Calculated properties

[SevenNet-0 (machine-learned potential)] alpha-HoSF(100) surface, 3.7-Å-thick slab: surface energy σ = 0.41 J m-2
[hybrid DFT (HSE06)] tetragonal TiZnIn2 [P4/mmm], Cd incorporated on the Zn sublattice (Cd_Zn), 1-in-8 replacement: substitution energy E_sub = 0.28 eV
[DFT (r2SCAN)] orthorhombic La3FeC3(110) surface [Cmcm], 13.4-Å-thick slab: magnetic moment = 0.18 μB/atom
[vdW-DF3-opt2] AgCuSb [P4/nmm], (001) surface, 12.6 Å film: surface energy σ = 0.63 J m-2
[LAK] W2SnS4Se2, nanosheet (remark: doubtful): ionization potential = 5.71 eV
[DFT (r2SCAN)] hexagonal YbMgSn(10-10) surface [P-62m], 19.5-Å-thick slab: surface energy σ = 1.04 J m-2
[MACE-MPA-0 (machine-learned potential)] tetragonal Ta3WMn2 [P4/mmm]: Hill-averaged shear modulus GH = 105.2 GPa, E_Hill = 280.4 GPa, c11 = 453.6 GPa, c12 = 188.7 GPa, c13 = 192.9 GPa, c33 = 453.9 GPa
[PET-OMat-S (machine-learned potential)] tetragonal MoGeSi [P4/mmm]: V/N = 14.4 A^3/atom
[DFT-PBEsol] orthorhombic Zr5Rh2Pt [Fmmm]: average DOS within approximately ±0.4 eV of the Fermi level = 1.118 states/eV per atom
[DFT-PBEsol] FePtPdNi [R3m], (11-20) surface, 4.0 Å film: ⟨dNN⟩ = 2.480 Å, film thickness (nucleus to nucleus) = 2.652 Å, smallest interatomic separation = 2.271 Å
[DFT-PBEsol] orthorhombic Ti15In6Bi2As [Fmmm]: bulk modulus B = 116 GPa
[r2SCAN+rVV10] trigonal Ni2Cu7(10-10) surface [P-31m], 3.7-Å-thick slab: magnetic moment = 0.14 μB/atom
[HSE06+D3] H6SeSBr2 [R3m]: ρ_calc = 2.789 g/cc, ⟨dNN⟩ = 1.608 Å, cell parameter a = 5.549 Å, cell length c = 18.55 Å, mean interatomic distance between sulfur and its 3 nearest neighbouring atoms = 1.383 Å, mean interatomic distance between selenium and its 3 nearest neighbouring atoms = 1.513 Å
[optB88-vdW] tetragonal Mg9In2Al [P4/mmm], Cd incorporated on the Mg sublattice (Cd_Mg) (site 1 of 4), 1-in-36 replacement: average DOS within approximately ±0.4 eV of the Fermi level = 0.389 states/eV per atom
[hybrid DFT (HSE06)] monoclinic Ti5Hf2C2N5 [C2/m], neutral vacancy on the Hf sublattice (V_Hf), 42 atoms per supercell: average DOS within approximately ±0.4 eV of the Fermi level = 0.225 states/eV per atom
[rev-vdW-DF2] monoclinic Mg2Zn4S3Se3 [Cm], neutral vacancy on the Se sublattice (V_Se) (next to 1 Mg and 3 Zn), 48 atoms per supercell: calculated largest eigenvalue gap in the neighborhood of the Fermi level = 1.815 eV, calculated gap between the highest occupied and lowest unoccupied levels = 1.815 eV
[BEEF-vdW] orthorhombic Ti4N3 [Cmmm], Sn incorporated on the Ti sublattice (Sn_Ti) (5-fold site), 1-in-16 replacement (remark: doubtful: it includes the strain energy of another functional's geometry): substitution energy E_sub = 5.74 eV
[MN12-SX] orthorhombic Mg2AgGaS4 [Fmm2]: optical absorption threshold at 10 per micron = 4.240 eV, reflectance R at λ = 589 nm = 14.80 %, n(589 nm) = 2.251, imaginary part of the refractive index at 589 nm = 0.000, n(193 nm) = 2.701, imaginary part of the refractive index at 193 nm = 1.008
[hybrid DFT (HSE06)] Sb4Se3Te3 [Immm], (001) surface, 10.8 Å film (remark: doubtful: it includes the strain energy of another functional's geometry): surface energy σ = 0.08 J m-2
[DFT-PBEsol] monoclinic Ba2Zn3In2 [C2/m], neutral Zn self-interstitial (Zn_i), 28 atoms per supercell: average DOS within approximately ±0.4 eV of the Fermi level = 0.669 states/eV per atom
[DFT-PBEsol] triclinic KMgSbBr5Cl [P1]: transverse wave speed cT in a polycrystalline solid = 1.267 km/s, elastic Debye temperature θD = 131.3 K
[DFT (r2SCAN)] monoclinic Hf2Ti3Si4 [P21/c]: cell parameter a = 6.781 Å, cell length b = 6.773 Å, cell length c = 6.594 Å
[DFT (r2SCAN)] tetragonal Ru3Ta3Ni2 [P4mm]: cell parameter a = 3.870 Å, cell length c = 7.739 Å, ρ_calc = 13.80 g/cc, ⟨dNN⟩ = 2.641 Å, mean interatomic distance between tantalum and its 12 nearest neighbouring atoms = 2.790 Å
[HSE03+SOC] monoclinic ordered Cs0.4Li0.6I(010) surface [C2/m], 7.0-Å-thick slab: electron affinity (EA) = 1.65 eV
[PBEsol+D3(BJ)] rhombohedral Cu4Al3(11-20) surface [R3m], 6.8-Å-thick slab: electron work function = 4.37 eV
[DFT (r2SCAN)] rhombohedral Sr2NiCu [R3m], neutral vacancy on the Ni sublattice (V_Ni), 28 atoms per supercell: mean outward displacement of first-shell atoms from the defect site = 0.172 Å, max. displacement of host atoms = 0.172 Å
[r2SCAN+D3(BJ)-ATM] AgCuAl2S4 [I-42m]: me* = 0.25 mₑ
[hybrid DFT (HSE06)] Mo2S3Te [Pmc21], sheet, 2 layers (remark: doubtful): electron affinity (EA) = 5.55 eV
[HSE12s] Ca2RhF8 [C2/m], (001) surface, 4.2 Å film: calculated energy band gap = 3.13 eV
[hybrid DFT (HSE06)] orthorhombic BeGeN2(100) surface [Pna21], 7.7-Å-thick slab: electron affinity (EA) = 3.52 eV
[hybrid DFT (HSE06)] tetragonal ordered Cd0.25Zn0.75O [I-42m]: V/N = 12.9 A^3/atom
[DFT (r2SCAN)] α-zinc orthovanadate, As incorporated on the Zn sublattice (As_Zn) (site 1 of 2), 1-in-6 replacement: net spin magnetic moment per cell = 1 μ_B, largest atomic spin magnetic moment = 0.746 μ_B